We ran DFT-LDA on a sheet of GaTe (+2.4% biaxial strain in its plane) and found that its frequency of the lowest Γ-point optical mode (negative values denote imaginary frequencies) is 44.25 cm-1.

We ran GGA-PBE on Sn2ZrTiO6 in P4mm and found that its frequency of the lowest Γ-point optical mode (negative values denote imaginary frequencies) is -52.21 cm-1, its ⟨ε∞⟩ is 6.255, its long-wavelength index of refraction (isotropic average) is 2.501 and its linear birefringence (e-ray index minus o-ray index) is -0.044.

When InGaAlP3 in P3m1 is calculated with GGA-PBEsol, the frequency of the lowest Γ-point optical mode (negative values denote imaginary frequencies) is 58.49 cm-1.

We ran GFN1-xTB (tight binding) on SnSi7 in #215 (ε_biax = -1% in the (001) plane) and found that its frequency of the lowest Γ-point optical mode (negative values denote imaginary frequencies) is 68.59 cm-1.

When CuAu-ordered InGaSb2 in #115 is calculated with PBE+D3(BJ), the frequency of the lowest Γ-point optical mode (negative values denote imaginary frequencies) is 39.11 cm-1.

When SC16 GaAs in Pa-3 is calculated with GFN1-xTB (tight binding), the frequency of the lowest Γ-point optical mode (negative values denote imaginary frequencies) is 52.46 cm-1.

When a 2D sheet of NbWS4 (biaxial strain ε∥ = +0.8%) is calculated with GFN1-xTB (tight binding), the frequency of the lowest Γ-point optical mode (negative values denote imaginary frequencies) is 105.3 cm-1.

When TiCu in #194 is calculated with SevenNet-l3i5 (machine-learned potential), the frequency of the lowest Γ-point optical mode (negative values denote imaginary frequencies) is 69.29 cm-1.

When In3Ga2As2Sb3 in R3m is calculated with PET-OMAD-S (machine-learned potential), the frequency of the lowest Γ-point optical mode (negative values denote imaginary frequencies) is 27.06 cm-1.

When MnB2 in #191 is calculated with r²SCAN (remark: not the ground state; doubtful), the frequency of the lowest Γ-point optical mode (negative values denote imaginary frequencies) is 337.6 cm-1.

We ran PET-OMat-S (machine-learned potential) on CdHgS2 in #156 and found that its frequency of the lowest Γ-point optical mode (negative values denote imaginary frequencies) is 32.85 cm-1.

When Al4P2AsSb in #25 (under 4 GPa pressure) is calculated with GFN1-xTB (tight binding), the frequency of the lowest Γ-point optical mode (negative values denote imaginary frequencies) is -33.03 cm-1.

We ran PET-OMAD-S (machine-learned potential) on AlSn in #187 (-1.5% axial strain in the [0001] direction) and found that its frequency of the lowest Γ-point optical mode (negative values denote imaginary frequencies) is 113.3 cm-1.

We ran GGA-PBE on Mg2SSe in #156 and found that its frequency of the lowest Γ-point optical mode (negative values denote imaginary frequencies) is 45.25 cm-1, its ⟨ε∞⟩ is 4.345, its long-wavelength index of refraction (isotropic average) is 2.084 and its linear birefringence (e-ray index minus o-ray index) is 0.008.

When monoclinic InSe (under 1.5 GPa pressure) is calculated with PBE+D3(BJ), the frequency of the lowest Γ-point optical mode (negative values denote imaginary frequencies) is 40.64 cm-1.

We ran MACE-MPA-0 (machine-learned potential) on HYO2 in #31 and found that its frequency of the lowest Γ-point optical mode (negative values denote imaginary frequencies) is 112.0 cm-1.

We ran PET-OMAD-S (machine-learned potential) on In2GaBi3 in P3m1 and found that its frequency of the lowest Γ-point optical mode (negative values denote imaginary frequencies) is 16.06 cm-1.

We ran GGA-PBEsol on TiTa2Al9 in #69 (ε_biax = +0.5% in the (001) plane) and found that its frequency of the lowest Γ-point optical mode (negative values denote imaginary frequencies) is 99.14 cm-1.

When GaAl2PAs2 in P3m1 is calculated with GGA-PBEsol, the frequency of the lowest Γ-point optical mode (negative values denote imaginary frequencies) is 60.15 cm-1 and the ⟨ε∞⟩ is 10.29.

When rutile GeO2 in P42/mnm (+2% uniaxial strain along [001], other dimensions held) is calculated with rigid-ion Morse (force field), the frequency of the lowest Γ-point optical mode (negative values denote imaginary frequencies) is 200.4 cm-1.

We ran SevenNet-l3i5+D3(BJ) (machine-learned potential) on Cs2SnCl3I3 in #160 and found that its frequency of the lowest Γ-point optical mode (negative values denote imaginary frequencies) is 13.09 cm-1.

When spinel Ge3N4 (ε_biax = +1.5% in the (001) plane) is calculated with GGA-PBEsol, the frequency of the lowest Γ-point optical mode (negative values denote imaginary frequencies) is 136.3 cm-1.

We ran PET-OMAD-S (machine-learned potential) on a sheet of ScBiSe2Te and found that its frequency of the lowest Γ-point optical mode (negative values denote imaginary frequencies) is 43.30 cm-1.

When cubic antiperovskite Ca3NAs is calculated with SevenNet-0 (machine-learned potential), the frequency of the lowest Γ-point optical mode (negative values denote imaginary frequencies) is 78.92 cm-1.